Simulation summary

Compound	Symmetry	Case	Method	Calculated widest gap near the Fermi level [eV]	Calculated gap between filled and empty levels [eV]
aktashite (Cu$_6$Hg$_3$As$_4$S$_{12}$)	-	O substitutional on S (site 4 of 4), 1/12 substitution	r²SCANh+D4	1.094	1.094
ordered Sn$_{0.5}$Ge$_{0.5}$S	-	2D sheet	HSE06@PBE	1.554	1.554
Pb$_4$SnSe$_5$	No. 12	In substitutional on Pb (site 1 of 2), 1/12 substitution	RPBE	0.410	0.000
InGa$_3$Al$_3$P$_7$	No. 8	-	MS2	1.831	1.831